CeRhIn (P6̄2m, no. 189) ((0001) plane strained biaxially by +1.5%) was studied in PBEsol, where its near-Fermi-level density of states (DOS, window half-width ≈ 0.2 eV) equals 1.541 states/eV per atom, its E_strain equals 2.275 meV per atom and its average in-plane normal stress (+ tensile, − compressive) equals 1.448 GPa.